{"formula": "HfFeSb", "sg": "F4̄3m", "xc": "r2SCAN", "density [g/cm³]": 10.33, "energy above competing phases [meV/atom]": 79, "cohesive energy [eV/atom]": 4.88, "states at Fermi level [per eV per atom]": 0.39}